Computed values

Calculations on a complex of interstitial H and Ga on the As site in cubic gallium(III) arsenide (charge 0, spin 1/2, about Cs symmetry, nucleus: Ga with 1 H at 1.69 Å and 3 Ga at 2.37 to 2.57 Å, part of the defect and with the most spin) with DFT-HSE06 (remark: the isotropic part lacks core polarization) yield a ⁶⁹Ga A-tensor eigenvalue of least magnitude of 95.9 MHz, an intermediate-magnitude principal value of the ⁶⁹Ga hyperfine tensor of -136 MHz and a largest-magnitude principal value of the ⁶⁹Ga hyperfine tensor of -142 MHz.
With DFT-HSE06, we obtain for a complex of a Zn-on-Ga substitution and an In-on-Ga substitution in wurtzite gallium(III) nitride (P63mc) (charge 0, spin 1/2, about Cs symmetry, nucleus: Ga with 4 N at 1.94 to 1.96 Å, 1.94 Å from the atom with the most spin) (remark: the isotropic part lacks core polarization) a ⁶⁹Ga A-tensor eigenvalue of least magnitude of -70.0 MHz, an intermediate-magnitude principal value of the ⁶⁹Ga hyperfine tensor of -71.4 MHz and a largest-magnitude principal value of the ⁶⁹Ga hyperfine tensor of -73.3 MHz.
Calculations on a complex of a Sn-on-Ga substitution and a Ca-on-Ga substitution in β-gallium(III) oxide (charge +1, spin 1/2, on the Ga site with 6 O at a mean 2.00 Å and the Ga site with 6 O at a mean 2.00 Å, about C1 symmetry, nucleus: Ga with 4 O at 1.81 to 1.90 Å, 1.9 Å from the atom with the most spin) with DFT-HSE06 (remark: the isotropic part lacks core polarization) yield a ⁶⁹Ga A-tensor eigenvalue of least magnitude of -70.7 MHz, an intermediate-magnitude principal value of the ⁶⁹Ga hyperfine tensor of -75.4 MHz and a largest-magnitude principal value of the ⁶⁹Ga hyperfine tensor of -77.4 MHz.
With DFT-HSE06, we obtain for a Si-on-P substitution in zinc-blende gallium(III) phosphide (F-43m) (charge 0, spin 1/2, about Cs symmetry, nucleus: Ga with 3 P at 2.35 to 2.39 Å and 1 Si at 2.37 Å, 2.37 Å from the atom with the most spin, mean of 2 alike) (remark: probably depends on the cell's size; sensitive to the k-mesh; the isotropic part lacks core polarization) a ⁶⁹Ga A-tensor eigenvalue of least magnitude of -6.25 MHz, an intermediate-magnitude principal value of the ⁶⁹Ga hyperfine tensor of -26.0 MHz and a largest-magnitude principal value of the ⁶⁹Ga hyperfine tensor of -27.8 MHz.
With DFT-HSE06, we obtain for an Ir-on-Ga substitution in monoclinic IGZO (P2/m) (Ga and Zn ordered in rows, charge 0, spin 1, about Cs symmetry, nucleus: Ga with 5 O at 1.86 to 2.21 Å, 3.39 Å from the atom with the most spin, mean of 2 alike) (remark: the isotropic part lacks core polarization) a ⁶⁹Ga A-tensor eigenvalue of least magnitude of 46.2 MHz, an intermediate-magnitude principal value of the ⁶⁹Ga hyperfine tensor of 47.6 MHz and a largest-magnitude principal value of the ⁶⁹Ga hyperfine tensor of 54.4 MHz.